Simulation summary

At the r2SCAN with semicore states level, the 96 O atoms in amorphous In-Ga-Zn oxide (In:Ga:Zn = 3:1:2) (defect-free, quenched sample 1) (remark: such values missed their lab check; a learned potential made the glass) shows a mean absolute ¹⁷O quadrupolar coupling constant C_Q over all sites of 3.36 MHz, an average absolute ¹⁷O NQCC (C_Q) across the 38 sites bonded to 3 metal cations of 4.79 MHz and an average absolute ¹⁷O NQCC (C_Q) across the 58 sites bonded to 4 metal cations of 2.43 MHz.
At the HSE06 on r2SCAN geometries level, the 90 O atoms in amorphous In-Zn oxide (In:Zn = 1:1) (defect-free, quenched sample 3) (remark: such values missed their lab check; a learned potential made the glass) shows a mean absolute ¹⁷O quadrupolar coupling constant C_Q over all sites of 2.63 MHz, an average absolute ¹⁷O NQCC (C_Q) across the 8 sites bonded to 3 metal cations of 3.69 MHz, an average absolute ¹⁷O NQCC (C_Q) across the 79 sites bonded to 4 metal cations of 2.50 MHz and an average absolute ¹⁷O NQCC (C_Q) across the 3 sites bonded to 5 metal cations of 3.31 MHz.
At the r2SCAN with semicore states level, the 96 O atoms in non-crystalline InGaZnO4 formed by cooling at 3 kelvin per picosecond (defect-free, melt-quenched sample 8) (remark: such values missed their lab check; a learned potential made the glass) shows a mean absolute ¹⁷O quadrupolar coupling constant C_Q over all sites of 3.33 MHz, an average absolute ¹⁷O NQCC (C_Q) across the 37 sites bonded to 3 metal cations of 4.53 MHz and an average absolute ¹⁷O NQCC (C_Q) across the 58 sites bonded to 4 metal cations of 2.55 MHz.
At the LAK on r2SCAN geometries level, the 91 O atoms in amorphous mixed oxide of indium, gallium and zinc in the atomic proportions 2:1:2 (defect-free, melt-quenched sample 3) (remark: such values missed their lab check; a learned potential made the glass) shows a mean absolute ¹⁷O quadrupolar coupling constant C_Q over all sites of 2.93 MHz, an average absolute ¹⁷O NQCC (C_Q) across the 28 sites bonded to 3 metal cations of 4.15 MHz and an average absolute ¹⁷O NQCC (C_Q) across the 62 sites bonded to 4 metal cations of 2.39 MHz.
According to LAK on r2SCAN geometries, the 90 O atoms in amorphous Ga-Zn mixed oxide with a molar Ga-to-Zn ratio of 1:1 (defect-free, melt-quenched sample 1) (remark: such values missed their lab check; a learned potential made the glass) has a mean absolute ¹⁷O quadrupolar coupling constant C_Q over all sites of 3.97 MHz, an average absolute ¹⁷O NQCC (C_Q) across the 55 sites bonded to 3 metal cations of 4.74 MHz and an average absolute ¹⁷O NQCC (C_Q) across the 33 sites bonded to 4 metal cations of 2.66 MHz.
According to r2SCAN, the 96 O atoms in amorphous In-Ga-Zn oxide (In:Ga:Zn = 1:3:2) (defect-free, quenched sample 7) (remark: such values missed their lab check; a learned potential made the glass) has a mean absolute ¹⁷O quadrupolar coupling constant C_Q over all sites of 4.27 MHz, an average absolute ¹⁷O NQCC (C_Q) across the 70 sites bonded to 3 metal cations of 4.94 MHz and an average absolute ¹⁷O NQCC (C_Q) across the 25 sites bonded to 4 metal cations of 2.34 MHz.
According to HSE06 on r2SCAN geometries, the 90 O atoms in amorphous mixed oxide of indium, gallium and zinc in the atomic proportions 1:1:2 (defect-free, melt-quenched sample 6) (remark: such values missed their lab check; a learned potential made the glass) has a mean absolute ¹⁷O quadrupolar coupling constant C_Q over all sites of 3.68 MHz, an average absolute ¹⁷O NQCC (C_Q) across the 35 sites bonded to 3 metal cations of 5.26 MHz and an average absolute ¹⁷O NQCC (C_Q) across the 54 sites bonded to 4 metal cations of 2.67 MHz.
At the LAK on r2SCAN geometries level, the 96 O atoms in amorphous mixed oxide of indium, gallium and zinc in the atomic proportions 5:1:3 (defect-free, melt-quenched sample 3) (remark: such values missed their lab check; a learned potential made the glass) shows a mean absolute ¹⁷O quadrupolar coupling constant C_Q over all sites of 2.72 MHz, an average absolute ¹⁷O NQCC (C_Q) across the 31 sites bonded to 3 metal cations of 3.97 MHz and an average absolute ¹⁷O NQCC (C_Q) across the 65 sites bonded to 4 metal cations of 2.13 MHz.